Cd$_{3}$Hg$_{2}$S$_{4}$Te [Imm2]
functional: DFT-PBEsol
frequency of the lowest Γ-point optical mode (negative values denote imaginary frequencies): 17.76 cm^-1

RuNiGe4 [I4/mcm]
functional: DFT-PBEsol
formation energy per atom: -0.22 eV per atom